Computed values

| compound | symmetry | theory | result |
|---|---|---|---|
| YbB2O4 | Pbcn | r2SCAN | Drude plasma energy ħΩ_p 0.57 eV; rms electron group velocity at EF 1.45 ×10⁵ m/s; ρλ 483 ×10⁻¹⁶ Ω m²; smallest intraband plasma frequency 0.51 eV; ħω_p (max) 0.65 eV; ρ × λ (best axis) 395 ×10⁻¹⁶ Ω m² |
| Cs2Te3 | Cmc21 | r²SCAN+rVV10 | calculated minimum direct band gap with spin-orbit coupling 0.76 eV |
| SrZnIn4 | Cmcm | r2SCAN | ε″ (interband, 0.5 eV) 138; ε″ (interband, 0.75 eV) 85; ε″ (interband, 1 eV) 50; ε″ (interband, 1.25 eV) 38; ε″ (interband, 1.5 eV) 35; ε″ (interband, 2 eV) 23 |
| La2Fe2Ga2C | C2/m | r2SCAN | ⟨μ_spin(Fe)⟩ including induced moments 1.86 Bohr magnetons |
| Nb8Ni2PdSb4 | I-42m | HSE06 | calculated VBM–CBM gap 0.00 eV |
| LaRuGe | I4/mmm | r2SCAN | shear modulus G 39.1 GPa; Young's modulus 98.3 GPa; Poisson's ratio 0.26; D_calc 7.71 g/cm³; bulk modulus B 61.3 GPa; universal anisotropic index 2.6 |
| HfAl7 | Fm-3m | r2SCAN | Hf 5d orbital occupancy per atom 3.5; EF-referenced center of mass of the occupied Hf 5d partial DOS -2.71 eV; Al 3p orbital occupancy per atom 2.1; EF-referenced center of mass of the occupied Al 3p partial DOS -4.26 eV |
| Pd8BiTe2 | Cm | r2SCAN | DOS at EF 0.48 per eV per atom |
| BaMgAu2Sn | I-4m2 | r2SCAN | colour parameter L* 82; a* coordinate in CIELAB color space -2; CIE 1976 b* coordinate 9; CIELAB chroma 9 |
| RbCo(SO4)2 | P-1 | r²SCAN+U | m*_DOS (electrons) 19 m_0; 300 K effective density of conduction-band states NC 2.1e+21 cm^-3; splitting between the lowest CB and the next like-spin CB 0.17 eV; mh 7.7 m_0; m*_DOS,h 11 m_0; NV (300 K) 8.7e+20 cm^-3 |
| LaPt3Si | I4mm | r2SCAN | nearest-neighbour Pt–Si distance 2.32 Å; nearest-neighbour La–Pt distance 3.04 Å |
| Mg2Ir3PtGe4 | P-4m2 | r2SCAN | Fermi-level density of states g(EF) in the presence of SOC 0.39 per eV per atom |
| BaBi2F12 | P-1 | r²SCAN+rVV10 | elastic stiffness C45 1.3 GPa; elastic stiffness C46 -1.7 GPa; elastic stiffness C56 -1.6 GPa |
| Cs3PmEr2S6 | C2/m | r²SCAN+rVV10 | Cs 5p orbital occupancy per atom 5.9; Cs 5p-band center vs. VBM (occupied states) -7.99 eV; Pm 5d orbital occupancy per atom 1.8; Er 5d orbital occupancy per atom 1.8; S 3p orbital occupancy per atom 4.9; S 3p-band center vs. VBM (occupied states) -1.37 eV |
| TmNi3Ga2 | P6/mmm | r2SCAN | ε″ (interband, 3 eV) 11; ε″ (interband, 5 eV) 7.5 |
| C11H11ClN2O2S | P-1 | r²SCAN+rVV10 | nearest-neighbour H–N distance 1.01 Å; nearest-neighbour C–H distance 1.08 Å; nearest-neighbour C–N distance 1.32 Å; nearest-neighbour C–O distance 1.35 Å; nearest-neighbour spacing d(C–C) 1.36 Å; nearest-neighbour C–S distance 1.72 Å |